Relaxed structures from a DFT study of a Si vacancy near the interface of SiO2 on 4H-SiC(1-100)

They can include metastable forms and reference structures, such as a clean host or a free molecule. Learned potentials proposed many of the starting structures, and made any amorphous part.

A periodic cell (C160H8O138Si223, charge -4), relaxed in HSE06:
529
Lattice="12.3112 10.0772 0 -12.3112 10.0772 0 -0.1149 0.7693 25.09" pbc="T T T"
Si -4.683 5.179 0.211
Si 4.524 5.276 0.192
C -4.54 7.083 0.221
C 7.769 7.068 0.209
C -7.695 7.193 0.163
C 4.595 7.189 0.199
H -9.272 10.028 0.186
H 3.035 10.022 0.189
Si -4.683 15.24 0.202
Si 4.532 15.356 0.186
C 1.496 17.259 0.249
Si 1.478 5.29 0.33
C 1.487 7.18 0.257
Si 1.483 15.37 0.331
Si -1.562 5.147 0.372
C -1.566 7.04 0.386
Si -1.558 15.215 0.381
C -1.561 17.104 0.395
Si 3.027 2.782 1.126
C -3.157 4.541 1.142
Si -9.247 7.76 1.142
Si -6.14 7.771 1.073
Si 6.169 7.765 1.073
Si 3.032 12.86 1.13
C -3.157 14.613 1.142
C -6.235 14.65 1.056
C 6.079 14.652 1.06
Si -0.015 2.645 1.175
Si -3.124 2.694 1.243
C -0.011 4.532 1.185
C 3.033 4.673 1.192
Si -3.092 7.758 1.224
Si -0.03 7.757 1.206
Si 3.051 7.758 1.16
Si 9.218 7.75 1.216
C -9.263 9.628 1.208
C -0.072 9.636 1.214
C 3.046 9.627 1.213
C 9.196 9.648 1.197
C -6.139 9.653 1.177
C -3.114 9.652 1.202
C 6.172 9.65 1.174
Si -0.009 12.722 1.178
Si -6.212 12.767 1.152
Si -3.122 12.771 1.246
Si 6.102 12.764 1.151
C -0.002 14.606 1.187
C 3.041 14.753 1.19
Si -0.024 17.833 1.202
C -0.073 19.712 1.209
C 1.532 2.083 2.033
Si -7.716 10.278 2.038
Si 4.597 10.276 2.039
C -7.76 12.175 2.004
C 1.538 12.161 2.038
C 4.555 12.177 2.007
C -1.566 2.078 2.081
Si -10.808 10.268 2.058
Si -4.643 10.265 2.11
Si -1.582 10.261 2.118
Si 1.507 10.269 2.063
Si 7.669 10.262 2.109
Si 10.727 10.259 2.115
C -4.675 12.158 2.074
C -1.562 12.154 2.081
C 7.636 12.16 2.075
Si -6.197 5.213 2.888
Si -3.127 5.208 2.933
Si 6.114 5.213 2.884
C -6.155 7.112 2.86
C 3.049 7.132 2.926
C 6.155 7.111 2.854
Si -3.126 15.285 2.93
C -0.012 17.173 2.946
C 3.065 17.211 2.917
Si -0.025 5.196 2.962
Si 3.046 5.245 2.959
C -3.098 7.104 2.962
C -0.026 7.096 2.95
Si -0.02 15.273 2.962
Si 3.051 15.324 2.958
C -3.097 17.18 2.952
Si -1.568 2.698 3.848
Si 1.516 2.701 3.824
C -4.664 4.589 3.806
C -1.581 4.586 3.821
C 1.513 4.59 3.842
C 4.588 4.594 3.8
Si -7.702 7.747 3.793
Si -4.643 7.73 3.826
Si 1.512 7.742 3.835
Si 4.605 7.746 3.787
Si 7.67 7.729 3.819
C -10.807 9.631 3.826
C -7.712 9.635 3.808
C 1.508 9.631 3.832
C 4.601 9.637 3.808
Si -7.738 12.783 3.803
Si -4.656 12.779 3.838
Si -1.563 12.777 3.846
Si 1.522 12.779 3.828
Si 4.576 12.781 3.808
Si 7.655 12.777 3.841
C -4.664 14.664 3.798
C -1.576 14.662 3.814
C 1.521 14.668 3.842
C 4.59 14.673 3.807
Si -1.554 17.803 3.841
Si 1.525 17.819 3.828
Si -1.559 7.726 3.853
C -4.638 9.617 3.855
C -1.568 9.615 3.864
C 7.673 9.62 3.852
C 10.74 9.617 3.858
Si -0.03 0.179 4.737
C -0.027 2.077 4.708
Si -9.261 10.256 4.709
Si -6.185 10.259 4.718
Si -3.102 10.254 4.745
Si -0.022 10.257 4.737
Si 3.06 10.257 4.718
Si 6.13 10.257 4.725
C -6.197 12.149 4.684
C -3.106 12.148 4.712
C -9.264 12.151 4.694
C -0.021 12.152 4.708
C 3.052 12.153 4.703
C 6.116 12.153 4.692
C 9.202 12.152 4.718
Si 9.206 10.252 4.75
C 4.593 7.118 5.546
Si -4.65 5.218 5.596
Si -1.571 5.217 5.608
Si 1.511 5.221 5.623
Si 4.592 5.223 5.586
C -7.705 7.116 5.568
C -4.64 7.11 5.591
C -1.563 7.108 5.613
C 1.503 7.115 5.592
C 7.672 7.111 5.57
Si -4.649 15.298 5.59
Si -1.569 15.298 5.602
Si 1.51 15.298 5.623
Si 4.591 15.297 5.592
C -1.55 17.186 5.586
C 1.53 17.191 5.587
C -6.189 14.658 6.447
Si -0.035 2.697 6.492
C -3.106 4.587 6.48
C -0.04 4.589 6.494
C 3.055 4.589 6.485
Si -6.175 7.738 6.478
Si -3.1 7.736 6.497
Si -0.025 7.734 6.511
Si 3.055 7.735 6.471
Si 6.13 7.732 6.461
C -9.262 9.621 6.475
C -6.178 9.622 6.478
C -3.093 9.622 6.503
C -0.021 9.622 6.5
C 3.062 9.628 6.486
C 6.138 9.625 6.48
C 9.214 9.625 6.502
Si -9.265 12.779 6.474
Si -6.185 12.778 6.46
Si -3.098 12.78 6.493
Si -0.029 12.781 6.49
Si 3.052 12.773 6.485
Si 6.129 12.769 6.471
Si 9.209 12.77 6.504
C -3.102 14.661 6.464
C -0.036 14.666 6.489
C 3.058 14.665 6.493
C 6.123 14.66 6.461
Si -3.092 17.808 6.481
Si -0.016 17.812 6.489
Si 3.063 17.81 6.485
C -0.032 19.704 6.497
C 1.501 2.072 7.345
C -7.72 12.14 7.313
C -4.644 12.145 7.338
C 4.598 12.145 7.333
C -1.563 2.08 7.392
Si 4.613 10.243 7.393
Si 7.676 10.243 7.398
Si -10.806 10.252 7.382
Si -7.723 10.253 7.357
Si -4.637 10.26 7.371
Si -1.552 10.26 7.398
Si 1.521 10.253 7.388
Si 10.742 10.25 7.424
C 1.503 12.149 7.354
C 7.664 12.145 7.354
C -1.556 12.151 7.381
C -6.163 7.11 8.239
C 3.048 7.12 8.211
C 6.132 7.103 8.18
Si -6.184 15.3 8.232
Si 6.122 15.292 8.236
C -3.082 17.186 8.207
C -0.012 17.196 8.227
Si -3.1 5.218 8.266
Si -0.043 5.219 8.286
Si 3.071 5.233 8.285
C -3.099 7.114 8.264
C -0.038 7.113 8.282
Si -3.099 15.305 8.261
Si -0.058 15.312 8.287
Si 3.053 15.293 8.288
C 3.074 17.186 8.257
Si 1.492 2.693 9.121
C -4.656 4.584 9.085
C 1.497 4.584 9.136
C 4.616 4.566 9.138
Si -7.689 7.728 9.14
Si -4.633 7.75 9.146
Si 7.676 7.696 9.123
C -10.809 9.618 9.147
C -7.714 9.61 9.117
C -4.627 9.631 9.135
C 7.69 9.608 9.15
Si -7.713 12.779 9.072
Si -4.644 12.791 9.113
Si 1.493 12.77 9.131
Si 4.61 12.762 9.097
Si 7.666 12.76 9.137
C -4.651 14.65 9.066
C 1.489 14.659 9.142
Si -1.564 2.693 9.195
C -1.582 4.597 9.201
Si -1.575 7.745 9.182
Si 1.531 7.726 9.154
Si 4.626 7.694 9.154
C -1.547 9.633 9.169
C 1.518 9.619 9.157
C 4.635 9.603 9.154
C 10.743 9.629 9.189
Si -1.556 12.792 9.177
C -1.584 14.656 9.181
C 4.612 14.661 9.161
Si -1.571 17.792 9.194
Si 1.51 17.802 9.151
C -9.256 12.111 9.895
C -6.196 12.142 9.944
C 3.061 12.107 9.902
Si -9.259 10.216 10.012
Si 3.093 10.201 10.021
Si -6.181 10.271 9.986
Si -3.089 10.281 10.038
C 6.123 12.129 9.984
C 9.19 12.14 10.027
C -3.11 12.154 10.005
C -0.006 2.087 10.082
Si 6.185 10.21 10.087
Si 9.195 10.217 10.124
Si -0.006 10.263 10.082
C -0.009 12.164 10.095
Si -0.034 20.325 10.087
C 7.662 7.027 10.746
Si -4.668 5.244 10.823
C 4.502 7.032 10.782
Si -4.655 15.343 10.818
C -1.412 17.149 10.834
Si 1.494 5.239 10.911
C -7.629 7.118 10.92
C -4.629 7.143 10.923
C 1.484 7.123 10.928
Si 1.472 15.316 10.918
C 1.576 17.197 10.92
Si -1.588 5.263 11.004
Si 4.651 5.268 10.952
C -1.61 7.156 10.982
Si 4.644 15.303 10.972
Si -1.589 15.389 10.992
Si 3.056 12.748 11.601
Si -9.284 12.768 11.595
C 3.029 4.56 11.729
Si 3.162 7.654 11.719
C -6.168 9.688 11.749
Si -6.239 12.778 11.699
Si 6.075 12.763 11.732
C 3.042 14.643 11.726
Si -0.059 17.808 11.746
C -3.192 4.604 11.751
Si -6.131 7.819 11.81
Si -0.032 7.75 11.798
C 3.114 9.543 11.792
C -9.241 9.562 11.797
C -3.087 9.701 11.823
Si -3.094 12.79 11.778
Si 9.21 12.8 11.784
C -6.103 14.623 11.831
C -3.177 14.65 11.76
C 6.197 14.656 11.841
Si 3.121 17.765 11.769
Si -0.017 2.738 11.898
C -0.047 4.642 11.906
Si -3.137 7.828 11.858
C -0.004 9.617 11.877
C 6.33 9.699 11.896
C 9.096 9.7 11.939
Si -0.002 12.831 11.916
C -0.041 14.704 11.927
C -0.031 19.685 11.857
Si 7.681 8.222 11.994
C 1.607 2.028 12.638
C -1.587 2.089 12.629
Si -7.726 10.285 12.636
C 1.626 12.107 12.633
C 4.537 12.115 12.583
C -7.794 12.165 12.565
C -4.698 12.218 12.622
Si -10.781 10.196 12.693
Si 1.609 10.204 12.666
Si 4.684 10.169 12.653
Si -4.66 10.36 12.655
C -1.568 12.158 12.695
C 7.615 12.345 12.701
Si -1.537 10.297 12.764
Si 10.736 10.266 12.784
Si 7.712 10.536 12.848
O -3.621 5.028 13.091
O -3.6 15.09 13.105
O 3.264 6.916 13.212
O 3.311 16.973 13.219
O -0.106 7.087 13.302
O -0.005 17.173 13.266
Si 2.98 5.331 13.411
O -5.915 7.529 13.443
Si 2.988 15.388 13.428
O -3.334 7.597 13.498
O 7.652 7.639 13.537
Si -5.14 14.585 13.461
Si 7.147 14.637 13.494
Si 0.075 5.49 13.593
Si 0.089 15.594 13.591
H -1.629 2.42 13.675
H -1.638 12.554 13.716
O -4.959 12.965 13.846
O 2.124 2.514 13.915
O 2.134 12.579 13.919
O 7.314 13.064 13.923
H -7.669 9.83 14.04
H 4.64 9.773 14.078
Si 3.775 12.824 14.09
Si -8.552 12.866 14.081
O 1.554 5.24 14.172
O -10.609 9.677 14.219
O 1.728 9.727 14.217
O -4.699 9.753 14.174
O 1.57 15.293 14.181
O 3.984 4.407 14.309
Si -4.649 8.13 14.312
O -1.492 9.828 14.343
O 4.013 14.452 14.297
O 7.866 10.036 14.406
O 11.023 10.21 14.379
O -0.929 5.066 14.793
O -5.654 5.255 14.842
Si 8.31 8.476 14.761
O -5.706 15.234 14.804
O -0.908 15.214 14.818
O -2.426 18.3 14.9
O -8.099 12.188 15.455
O 4.175 12.157 15.486
Si 1.77 9.043 15.665
Si 1.579 19.045 15.663
O 2.788 7.78 15.782
O 2.652 17.796 15.77
Si -1.364 19.366 15.796
O -4.637 7.864 15.914
Si -1.119 9.468 15.871
O 0.08 18.509 15.909
O 0.242 8.592 15.992
O 7.651 8.118 16.212
Si -1.005 4.631 16.346
Si -6.196 15.287 16.327
Si 6.068 15.315 16.338
O -1.295 3.054 16.443
O -7.307 6.457 16.413
O 5.085 6.461 16.441
Si -0.99 14.868 16.383
O -1.337 13.285 16.505
O -2.337 8.743 16.621
O 2.289 10.15 16.748
O 11.618 10.622 16.694
O -0.82 10.793 16.73
Si -8.416 7.559 16.788
Si 4.016 7.581 16.831
O -10.151 10.057 16.756
Si -8.125 12.963 16.87
Si 4.189 12.961 16.883
O -6.836 13.92 16.945
O 5.47 13.916 16.89
O -2.247 5.394 17.045
O -7.774 9.06 17.02
O 2.936 3.895 17.055
O 0.401 4.921 17.145
O 4.632 9.088 17.083
O 2.947 13.977 17.088
O -2.178 15.643 17.147
Si -3.787 8.382 17.222
O 9.943 9.04 17.157
O 0.443 15.077 17.164
O -4.87 15.425 17.201
O -4.969 5.359 17.287
Si -0.587 1.929 17.385
Si -0.636 12.186 17.447
Si 8.493 8.506 17.551
O 0.944 2.417 17.68
Si -8.811 10.18 17.652
Si 3.605 10.211 17.7
O 0.913 12.566 17.697
Si 1.512 3.918 17.8
Si 1.525 14.06 17.823
O -8.204 11.677 17.87
O 4.18 11.713 17.927
Si -3.552 5.55 17.979
O -4.527 9.652 17.974
Si -3.537 15.689 18.027
O 3.329 7.164 18.25
O 3.257 17.211 18.227
O -3.6 7.164 18.312
O 7.594 9.683 18.287
O -3.685 17.24 18.527
O -1.232 2.083 18.881
O -1.276 12.222 18.926
O -3.495 4.407 19.149
O -3.476 14.459 19.123
O -9.121 9.644 19.16
O 3.211 9.668 19.182
O 1.827 4.343 19.337
O 1.819 14.437 19.37
Si -8.978 8.075 19.536
Si -4.298 10.228 19.501
Si 3.37 8.1 19.566
O -2.729 9.82 19.655
Si 7.936 10.302 19.741
O 9.516 9.94 19.809
O -4.434 11.886 19.782
O 7.79 11.958 19.95
O -7.506 7.829 20.157
O 4.831 7.888 20.213
Si -3.772 13.361 20.294
Si 8.549 13.397 20.347
O -0.601 8.219 20.373
O -0.614 18.311 20.362
Si -1.011 2.19 20.467
O 2.102 7.703 20.465
O -5.305 9.352 20.481
Si -1.04 12.285 20.519
O 2.087 17.76 20.466
Si 1.225 4.37 20.829
Si -1.635 9.422 20.768
O 6.994 9.416 20.778
Si -1.63 19.522 20.797
Si 1.205 14.463 20.859
O -2.372 2.862 21.032
O 0.204 3.131 20.969
O 0.437 5.788 21.014
O 0.18 13.221 21.002
O 0.407 15.872 21.035
Si 0.64 7.394 21.062
Si -6.213 8.109 21.071
O -0.787 10.776 21.064
O 11.559 10.781 21.083
O -2.418 12.918 21.072
Si 0.616 17.483 21.057
Si 6.099 8.101 21.182
O -5.381 6.723 21.254
O 6.921 6.701 21.278
O -4.543 14.281 21.429
O 7.809 14.322 21.484
O 2.432 4.178 21.937
O 2.422 14.253 21.947
O -2.616 9.016 21.979
O 9.742 8.974 22.012
Si -4.511 5.709 22.186
Si -4.516 15.737 22.173
O -3.07 6.477 22.366
O -3.071 16.504 22.359
O -6.823 8.373 22.538
O 0.641 7.901 22.584
O 5.452 8.241 22.645
O 0.634 17.995 22.578
Si -2.926 7.93 23.097
O -9.372 8.986 23.143
Si -2.914 17.955 23.098
O 2.928 8.995 23.164
Si 2.732 4.523 23.492
Si 2.735 14.6 23.499
Si -7.836 8.942 23.635
O -5.002 5.517 23.729
Si 1.398 8.795 23.675
Si 4.455 8.923 23.68
O -11.543 10.308 23.709
O 0.751 10.301 23.704
O -4.988 15.543 23.724
Si 1.408 18.876 23.665
O 4.081 5.431 23.765
O -7.342 10.504 23.762
O 4.983 10.478 23.751
O 4.088 15.505 23.762
O 1.448 5.429 23.916
O 8.021 8.231 23.929
O -4.299 8.258 23.94
O 10.493 10.944 23.921
O -4.662 10.981 23.886
O -1.82 10.951 23.921
O 7.652 10.975 23.884
O 1.453 15.508 23.918
H -1.629 5.513 24.047
O -1.651 8.133 24.075
H -1.623 15.577 24.057
O -1.643 18.165 24.081
Si -0.329 1.036 24.589
O 2.852 3.274 24.563
Si -0.333 11.114 24.594
Si -6.135 11.197 24.581
Si 6.178 11.187 24.578
Si -3.242 11.286 24.633
Si 9.072 11.28 24.631
O 2.856 13.35 24.567
O -0.096 2.653 24.783
O -0.09 12.729 24.785
O -6.348 12.803 24.76
O 5.962 12.796 24.76
O -3.229 12.905 24.832
O 9.081 12.902 24.831
